DFT results

- the reaction CCCHC(CF)O* → CCCHC(C)O* + F* on Al/Cu-terminated θ-CuAl2(101): rev-vdW-DF2 (remark: the surface itself rearranges) C-F distance in the transition state (breaking bond) 1.71 Å, magnitude of the transition state's imaginary frequency (rigid slab) 282 cm-1, net Bader charge on the adsorbate in the transition state -4.63 e, zero-point correction to the forward barrier -0.06 eV
- CH3F* dissociation to CH3* + F* on the CoSi2(110) surface exposing both Co and Si: rev-vdW-DF2 C-F distance in the transition state (breaking bond) 1.88 Å, magnitude of the transition state's imaginary frequency (rigid slab) 553 cm-1, net Bader charge on the adsorbate in the transition state -0.40 e, zero-point correction to the forward barrier -0.10 eV